Calculated properties

Formula & Symmetry & Case & Theory & Remark & Result \\
\hline
GaN & P6₃mc & H interstitial at an a-type TED, Burgers vector 1/3⟨11-20⟩, line along [0001], glide plane (1-100), core structure: 5/7 ring, one defect per 10.4 Å of line & r2SCAN & - & shortest interatomic distance to H at the core in charge state 0 1.05 Å; net atomic charge of H at the dislocation core from Löwdin population analysis, charge state 0 0.31 e; local magnetic moment of H at the dislocation core, charge state 0 (Hirshfeld partitioning) 0.01 μB; separation between the most favourable binding site and the centre of the dislocation core in charge state 0 0.4 Å; percentage excess in Voronoi volume, in the pristine core, at its preferred site in charge state 0 -0.2 % \\
(100) slab in vacuum with 8 cation layers cleaved from bulk rock-salt MgO (space group Fm-3m) & - & (2×2) cell, 2 HCl(ads)/35 Å² on each side & r2SCAN on r2SCAN+rVV10 geometries & not checked against measurements & surface energy γ (mean of both faces, relative to the crystal and free HCl at 0 K) 0.37 J m-2; energy relative to the bulk rock salt (Fm-3m) phase and free HCl at 0 K 50.2 meV per cation; [E(slab + n HCl) − E(bare slab) − n E(HCl)]/n -0.799 eV \\
vitreous Al₂O₃ & - & reaction Al-O + H2 → Al-H + H-O of one molecule with one Al-O bond, bare site, one typical 1.78 Å bond, target Al with 5 O neighbors, leaving O with 3 Al neighbors, angles to the bond 129° and 136° & r2SCAN+rVV10 & a learned potential made the glass & Bader effective charge of the Al being attacked 2.51 e; atoms-in-molecules (AIM) net charge of the leaving oxygen -1.66 e \\
midpoint of the γ-line for 1/6[112̄] slip on (111) in a disordered fcc Al₀.₉₁₇Cu₀.₀₈₃ solid solution & - & no segregation & RPBE on r2SCAN geometries & not checked against measurements & generalized stacking fault energy 151 mJ/m² \\
diethylzinc (DEZ) adsorbed on a bare Mo(110) slab & - & associative (non-dissociative) adsorption at 0.89 nm⁻² & r2SCAN+rVV10 & this method missed its lab check; at best metastable, as a reacted form is lower in r2SCAN+rVV10 & adsorption energy, negative when adsorption is favourable -2.04 eV \\
tetragonal (P42/nmc) HfO2 with Zr on 25% of the cation sites & - & stress-free, one quasi-random Hf24Zr8O64 cell & r2SCAN+rVV10 & this method missed its lab check; functionals disagree widely & one third of the trace of the static dielectric tensor at fixed strain 68.9; lowest eigenvalue of the clamped static dielectric tensor 17.2; intermediate principal clamped static permittivity ε^S 92.6; largest principal static relative permittivity ε^S 96.9 \\
gaseous Zn(CH2tBu) & - & name: (neopentyl)zinc & ωB97M-V//ωB97X-D3(BJ) & not checked against measurements & electron affinity (adiabatic) 0.85 eV \\
polar orthorhombic (Pca21) Hf0.5Zr0.5O2 with In on 3.12% of the cation sites and Ta on 3.12% of the cation sites & - & stress-free, one quasi-random Hf15Zr15InTaO64 cell, uniform polarization reversal with the polar and spacer layers swapping roles & r2SCAN & the same calculation in r2SCAN+rVV10 missed its lab check; another path to the same state is lower; real films switch at far lower fields & homogeneous-switching coercive field from the path's steepest slope, forward 12.5 MV/cm; Ec (intrinsic, max. path slope, backward) 12.0 MV/cm \\
GaF3(01-12) with one added GaF3 unit & - & reaction Ga(CH3)* + F* + CH4(g) → Ga(CH3)2* + HF(g) at the added Ga atom (originally bonded to 6 F), 2.01 nm² cell & HSE06-D3(BJ)//r2SCAN+rVV10 & not checked against measurements; a state may be metastable & ligand uptake energy (negative = exothermic) 0.99 eV \\
low quartz (SiO₂) & - & Znᵢ defect & DD-RSH-CAM & a lower state may be missing; this method missed its lab check & upper limit of the stable charge-state range 2 e; lowest stable net charge -2 e \\
the reaction AlH(N(CH3)3)* → AlH* + N(CH3)3* on Al/Co-terminated CoAl(110) & - & - & optB88-vdW//rev-vdW-DF2 & this method puts whole depositions too far uphill & ΔEr (each adsorbed species calculated separately) 0.42 eV \\
NbN & P6̄m2 & Coᵢ defect & optB86b-vdW on r2SCAN geometries & not checked against measurements & E_sol(Co) vs. bulk Co 5.75 eV \\